monoclinic YAu3O6 (P2/m) | r²SCAN | volume: 14.3 A^3/atom
hexagonal Mo2Mn3Ge (P63/mmc) | r²SCAN | volume: 13.4 A^3/atom
MnSb2Se5 (P21/m) | r2SCAN+rVV10 | volume: 26.3 A^3/atom
monoclinic HfO(C2O4) (C2/c) | r2SCAN+rVV10 | volume: 12.2 A^3/atom
triclinic BaMo2O6 (P-1) | r²SCAN | volume: 14.6 A^3/atom
tetragonal Fe5Al8 (P4/mmm) | r²SCAN | volume: 14.6 A^3/atom
orthorhombic Au2RuO5 (Imma) | r²SCAN | volume: 14.4 A^3/atom
monoclinic Ni2HfO5 (P21/c) | r2SCAN+U | volume: 10.7 A^3/atom
L10 NiCu (P4/mmm) | GGA-PBEsol | volume: 10.8 A^3/atom
Nb9In22Si4 (P4/mbm), no spin | r²SCAN | volume: 22.7 A^3/atom
orthorhombic Ti2SeS2 (Cmc21) | r2SCAN+rVV10 | volume: 18.1 A^3/atom
orthorhombic Li2Ba2Se3 (Pnma), no spin | r²SCAN | volume: 26.8 A^3/atom
hexagonal Zn3O (P-6m2) | r²SCAN | volume: 12.5 A^3/atom
orthorhombic La2VO5 (P212121) | r2SCAN+U | volume: 13.2 A^3/atom
orthorhombic Sc5Ge2 (Pnma) | r²SCAN | volume: 21.9 A^3/atom
rhombohedral Nb4Mn2FeBe6 (R-3m) | r²SCAN | volume: 12.3 A^3/atom